First-principles data

## tetragonal PdFeP in P4/nmm, (100) face, 10.8 Å film
PBEsol+SOC results
remark: doubtful: it includes the strain energy of another functional's geometry
surface energy γ: 1.97 J m-2